First-principles data

Formula	Symmetry	Method	Bulk elastic modulus [GPa]
Ba(ClO3)2·H2O	No. 15	DFT (r2SCAN)	35
TiRuTe	F-43m	DFT (r2SCAN)	158
Y3InO	No. 129	DFT (r2SCAN)	75
C8H6O5Pb	No. 14	r2SCAN+rVV10	31
C2H2BrN3Zn	No. 14	r2SCAN+rVV10	15
SiCl4 (silicon(IV) chloride)	No. 14	r2SCAN+rVV10	8
Hf6AuBi2	P-62m	DFT (r2SCAN)	122
ZnAlON	No. 26	DFT (r2SCAN)	162